Computed values

| crystal | system | functional | Cu–O distance (bond broken in the reaction) [Å] | bond order (Mayer) of the Cu–O bond broken on going from reactants to products | H–I distance (bond broken in the reaction) [Å] | bond order (Mayer) of the H–I bond broken on going from reactants to products | Cu–I distance (bond formed in the reaction) [Å] | Mayer bond order of the Cu–I bond formed in the reaction |
|---|---|---|---|---|---|---|---|---|
| the product complex of the gas-phase protolysis Cu(hfac)(vtms) + HI → Cu(vtms)I + Hhfac | singlet; Hhfac: hexafluoroacetylacetone (enol), hfac: hexafluoroacetylacetonate, vtms: vinyltrimethylsilane, SiC5H12 | ωB97X-D3(BJ) | 2.44 | 0.05 | 2.81 | 0.08 | 2.42 | 0.94 |